LAK on r²SCAN geometries gives an O atom (bonded to 3 Ga; 3.28 Å from the defect) at interstitial H (charge +1; as a hydroxyl; nearest metals Ga at 2.3 Å, Zn at 2.3 Å, Ga at 2.7 Å, Ga at 3.0 Å and Ga at 3.6 Å) in amorphous gallium zinc oxide with an atomic Ga:Zn ratio of 5:1 (remark: such values missed their lab check; a learned potential made the glass) a NQCC C_Q for ¹⁷O of 4.98 MHz.
r2SCAN meta-GGA predicts that an O atom (bonded to 2 Ga and 1 Zn; 3.69 Å from the defect) at interstitial H (charge -1; as H on metal; nearest metals Ga at 1.6 Å, Zn at 1.8 Å, Zn at 3.0 Å, Ga at 3.4 Å and Ga at 3.4 Å) in amorphous Ga-Zn oxide (Ga:Zn = 2:1) (remark: such values missed their lab check; a learned potential made the glass; usually not the lowest form at this charge) has a NQCC C_Q for ¹⁷O of 5.26 MHz and an asymmetry parameter η of the electric field gradient tensor of 0.89.